Relaxed structures from a DFT study of S on As's site next to a vacancy of Ga in GaAs (F-43m)

They can include metastable forms, forms that only their symmetry keeps from distorting, and reference structures, such as a clean host or a free molecule. Many lattices were held, and may come from another functional. Learned potentials proposed many of the starting structures, and made any amorphous part.

A supercell with the defect (107 As, 107 Ga and 1 S atoms, charge -2), relaxed in r2SCAN:
215
Lattice="0 0 -17.0037 17.0042 0 0 0 -17.0043 0" pbc="T T T"
As 1.427 -15.585 -15.585
As 7.089 -15.585 -15.585
As 12.758 -15.596 -15.596
As 9.921 -12.755 -15.588
As 15.587 -12.758 -15.594
As 4.252 -12.748 -15.586
As 1.415 -9.912 -15.593
As 7.082 -9.916 -15.589
As 12.754 -9.92 -15.589
As 4.24 -7.078 -15.598
As 9.917 -7.084 -15.589
As 15.592 -7.075 -15.599
As 1.383 -4.235 -15.644
As 7.078 -4.25 -15.595
As 12.759 -4.245 -15.595
As 4.253 -1.407 -15.586
As 9.924 -1.417 -15.591
As 15.6 -1.447 -15.641
Ga 5.668 -14.169 -14.17
Ga 11.344 -14.177 -14.176
Ga 17.002 -14.172 -14.172
Ga 2.828 -11.33 -14.175
Ga 8.503 -11.335 -14.173
Ga 14.172 -11.338 -14.175
Ga 5.66 -8.493 -14.178
Ga 11.337 -8.501 -14.173
Ga 16.995 -8.491 -14.182
Ga 8.499 -5.666 -14.175
Ga 14.167 -5.671 -14.184
Ga 2.814 -5.637 -14.208
Ga 0.002 -2.83 -14.189
Ga 5.666 -2.835 -14.172
Ga 11.345 -2.841 -14.179
Ga 2.836 0.001 -14.162
Ga 8.508 -0.005 -14.173
Ga 14.199 -0.018 -14.206
As 9.922 -15.589 -12.754
As 15.588 -15.594 -12.759
As 1.417 -12.753 -12.754
As 7.086 -12.752 -12.752
As 12.755 -12.755 -12.754
As 4.249 -9.916 -12.756
As 9.919 -9.919 -12.754
As 15.588 -9.919 -12.756
As 1.416 -7.073 -12.767
As 7.082 -7.083 -12.756
As 12.753 -7.085 -12.753
As 9.919 -4.25 -12.755
As 4.243 -4.25 -12.76
As 15.588 -4.25 -12.762
As 1.415 -1.418 -12.753
As 7.085 -1.417 -12.753
As 12.764 -1.417 -12.766
As 4.253 -15.585 -12.749
Ga 2.829 -14.174 -11.33
Ga 8.504 -14.174 -11.335
Ga 14.172 -14.176 -11.337
Ga 5.665 -11.335 -11.335
Ga 11.339 -11.337 -11.336
Ga 17.001 -11.336 -11.335
Ga 2.83 -8.494 -11.342
Ga 8.502 -8.5 -11.336
Ga 14.173 -8.499 -11.335
Ga 0 -5.663 -11.337
Ga 5.663 -5.666 -11.339
Ga 11.34 -5.665 -11.334
Ga 2.829 -2.837 -11.331
Ga 8.504 -2.836 -11.334
Ga 14.176 -2.834 -11.336
Ga 5.665 -0.005 -11.33
Ga 11.345 -0.004 -11.339
Ga 17.001 -0.005 -11.33
As 1.416 -15.592 -9.914
As 7.084 -15.589 -9.916
As 12.755 -15.591 -9.918
As 4.249 -12.755 -9.917
As 9.92 -12.754 -9.919
As 15.589 -12.757 -9.918
As 1.416 -9.918 -9.919
As 7.084 -9.919 -9.919
As 12.754 -9.919 -9.918
As 4.249 -7.084 -9.921
As 9.92 -7.084 -9.919
As 15.587 -7.082 -9.917
As 1.414 -4.251 -9.914
As 7.083 -4.25 -9.919
As 12.757 -4.251 -9.916
As 4.247 -1.417 -9.914
As 9.922 -1.419 -9.917
As 15.588 -1.421 -9.913
Ga 5.662 -14.177 -8.494
Ga 11.338 -14.174 -8.5
Ga 16.997 -14.183 -8.491
Ga 2.83 -11.341 -8.495
Ga 8.502 -11.337 -8.5
Ga 14.173 -11.336 -8.498
Ga 0.005 -8.492 -8.492
Ga 5.665 -8.501 -8.501
Ga 11.342 -8.497 -8.496
Ga 2.832 -5.671 -8.491
Ga 8.504 -5.666 -8.498
Ga 14.189 -5.65 -8.48
Ga 5.659 -2.841 -8.493
Ga 11.349 -2.829 -8.489
Ga 17.001 -2.839 -8.472
Ga 2.81 -0.024 -8.479
Ga 8.499 -0.004 -8.493
Ga 14.17 -0.004 -8.487
As 4.242 -15.596 -7.08
As 9.92 -15.591 -7.083
As 15.595 -15.601 -7.073
As 1.416 -12.766 -7.074
As 7.084 -12.755 -7.083
As 12.755 -12.755 -7.084
As 4.249 -9.92 -7.084
As 9.92 -9.919 -7.084
As 15.587 -9.916 -7.082
As 1.408 -7.073 -7.074
As 7.085 -7.085 -7.085
As 12.756 -7.082 -7.082
As 9.922 -4.251 -7.082
As 4.243 -4.245 -7.079
As 15.591 -4.249 -7.054
As 1.408 -1.427 -7.054
As 7.072 -1.417 -7.074
As 12.771 -1.43 -7.067
Ga 8.501 -14.176 -5.666
Ga 14.169 -14.187 -5.669
Ga 0 -11.337 -5.663
Ga 5.663 -11.338 -5.667
Ga 11.34 -11.336 -5.665
Ga 2.832 -8.49 -5.67
Ga 8.503 -8.499 -5.666
Ga 5.654 -5.671 -5.671
Ga 8.502 -2.834 -5.662
Ga 11.351 -0.004 -5.668
Ga 2.816 -14.206 -5.64
Ga 14.189 -8.479 -5.649
Ga 11.359 -5.65 -5.649
Ga 0.078 -5.592 -5.592
Ga 2.74 -2.94 -5.607
Ga 14.252 -2.762 -5.586
Ga 16.901 -0.103 -5.599
Ga 5.632 -0.018 -5.639
As 7.079 -15.594 -4.251
As 4.244 -12.758 -4.251
As 15.588 -12.76 -4.25
As 1.413 -9.913 -4.251
As 7.082 -9.918 -4.25
As 12.756 -9.916 -4.251
As 9.921 -7.082 -4.252
As 7.076 -4.25 -4.251
As 9.925 -1.421 -4.25
As 1.386 -15.64 -4.239
As 12.765 -15.601 -4.243
As 9.921 -12.757 -4.249
As 4.239 -7.075 -4.246
As 15.589 -7.05 -4.249
As 12.784 -4.249 -4.248
As 4.197 -1.447 -4.238
As 1.243 -4.082 -4.097
As 15.758 -1.601 -4.08
Ga 2.732 -5.599 -2.945
Ga 14.239 -0.104 -2.938
Ga 0.003 -14.189 -2.832
Ga 5.666 -14.172 -2.837
Ga 11.348 -14.183 -2.842
Ga 2.829 -11.331 -2.837
Ga 8.503 -11.336 -2.837
Ga 14.175 -11.337 -2.834
Ga 5.656 -8.491 -2.843
Ga 11.346 -8.492 -2.829
Ga 16.999 -8.471 -2.84
Ga 8.501 -5.663 -2.834
Ga 14.246 -5.592 -2.756
Ga 5.649 -2.83 -2.832
Ga 11.366 -2.839 -2.837
Ga 2.818 -0.014 -2.785
Ga 8.508 -0.005 -2.837
As 15.741 -4.082 -1.591
As 4.194 -4.235 -1.451
As 4.253 -15.585 -1.408
As 9.924 -15.591 -1.418
As 15.6 -15.64 -1.449
As 1.415 -12.753 -1.419
As 7.084 -12.753 -1.417
As 12.764 -12.766 -1.418
As 4.245 -9.912 -1.419
As 9.919 -9.918 -1.418
As 15.587 -9.913 -1.421
As 7.071 -7.073 -1.418
As 12.764 -7.073 -1.427
As 1.403 -7.047 -1.431
As 9.924 -4.251 -1.42
S 1.475 -1.355 -1.359
As 7.085 -1.418 -1.419
As 12.784 -1.427 -1.426
Ga 16.893 -5.599 -0.101
Ga 14.23 -2.94 -0.094
Ga 2.835 -14.162 0.001
Ga 8.508 -14.174 -0.005
Ga 14.198 -14.206 -0.018
Ga 5.663 -11.33 -0.006
Ga 11.343 -11.341 -0.004
Ga 17.001 -11.331 -0.005
Ga 2.806 -8.474 -0.028
Ga 8.496 -8.494 -0.004
Ga 14.168 -8.49 -0.002
Ga 11.347 -5.671 -0.002
Ga 5.63 -5.637 -0.02
Ga 2.816 -2.782 -0.018
Ga 8.507 -2.837 -0.005
Ga 0.049 -0.014 -0.016
Ga 5.676 0.001 0.001
Ga 11.359 -0.024 -0.024
